* Ga3InAs3P (strain: +2%): HSE with spin-orbit coupling, exact exchange interpolated by composition height of the lowest X or L valley 0.468 eV